Calculated properties

When hexagonal Ni1 Sn8 (P-62m) is calculated with r²SCAN+rVV10, the formation energy from the elements is 0.07 eV per atom.

We ran r²SCAN+D3(BJ) on orthorhombic C10H6P4O4 (Fmmm) and found that its electron effective mass is 0.18 m_0.

We ran GGA-PBEsol on In3Al3As2Sb4 (P3m1) (on the lattice of Ga3Al3As2Sb4) and found that its incompressibility is 79 GPa.

When hexagonal Ba1 Pb5 (P6/mmm) (constrained to the BaSn5 lattice) is calculated with MACE-MPA-0 (machine-learned potential) (remark: without LO-TO splitting), the maximum zone-center phonon frequency (no LO-TO splitting) is 111 cm-1.

When monoclinic Lu2 Nb1 O8 Ta1 (P2) is calculated with SevenNet-0 (machine-learned potential) (remark: doubtful: it relaxed to a cell whose proportions differ from the given one's by over 8%), the lowest zone-centre optic mode frequency (negative when imaginary) is 83.84 cm-1.

We ran LDA (VWN) on tetragonal Ni1 V1 (P4/mmm) and found that its density of states within about 0.2 eV of the Fermi energy is 0.934 states/eV per atom and its average electron speed at the Fermi level is 3.657 10⁵ m/s.

We ran GGA-PBEsol on tetragonal As1 Co1 Pt1 (P4/nmm) and found that its formation energy from the elements is -0.22 eV per atom.

When cubic Nb1 Ti1 Zn4 (F-43m) (ε_biax = -4.5% in the (001) plane) is calculated with PET-MAD-S 1.6 (machine-learned potential), the volume per atom is 13.8 Å³ per atom.

We ran r²SCAN on a sheet of As4S3Te3 (remark: doubtful) and found that its E_vac − E_VBM is 6.04 eV.

We ran PET-OMat-S+D3(BJ) (machine-learned potential) on rhombohedral Hg1 La1 S1 Sb1 (R-3m) ((0001) in-plane biaxial strain of -3.6%, no out-of-plane cell relaxation) and found that its strain-induced change in total energy is 34.68 meV atom⁻¹ and its average in-plane stress (σxx + σyy)/2 (tensile > 0) is -5.952 GPa.

We ran PET-OMat-S (machine-learned potential) on trigonal Re3 Si2 Te6 (P-31c) and found that its volume per atom is 23.7 Å³ per atom.

When cubic Cu3 Ge4 O12 Sr1 (Im-3) is calculated with r²SCAN, the calculated bandgap is 1.82 eV.